Calculated properties

We ran r²SCAN on Fe8C(101) (#139) and found that its work function is 4.89 eV.
When MoBe (#63) is calculated with r²SCAN, the formation energy is -0.23 eV per atom.
When Ca5Ni2P (I4/mcm) is calculated with r²SCAN, the volume is 24.5 Å³ per atom.
When CaThNb2O8(22-1) (#5) is calculated with r²SCAN, the surface energy is 1.08 J/m².
We ran HSE06, of the electrons alone, at long wavelengths on monoclinic InNbO4 and found that its birefringence is 0.098 and its refractive index is 2.123.
When Zr10Sn3Bi3 (#189) is calculated with r²SCAN, the density is 8.45 g/cm³, the energy above competing phases is 8 meV/atom, the cohesive energy is 5.12 eV/atom and the states at Fermi level is 0.60 per eV per atom.
We ran r²SCAN on Fe9Ir3B4 (#6) and found that its largest atomic moment is 2.78 μB, its magnetisation is 1.67 T, its size of the spin polarisation at Fermi level is 51 % and its lead of parallel spins over the best other order is 20 meV per magnetic atom.
We ran r²SCAN+rVV10 on Pb3As2 (#166) and found that its formation energy is -0.10 eV per atom.
We ran r²SCAN+U on KCoO2 (#194) and found that its bulk modulus is 147 GPa.
When LaGaGeH (#156) is calculated with Boltzmann equation in r²SCAN+rVV10, the share of the lattice thermal conductivity that is tunnelling between modes at 300 K by the Boltzmann equation in r2SCAN is 3.52 % and the mean width of the phonons, as a share of their frequency, at 300 K by the Boltzmann equation in r2SCAN is 2.56 %.
When GeMoO4(101) (#109) is calculated with r²SCAN, the surface energy is 0.92 J/m².
We ran Meep, on r²SCAN on rock-salt HgSe (#225) and found that its wire-grid extinction ratio at 193 nm is 10.8 dB and its wire-grid transmittance at 193 nm is 23 %.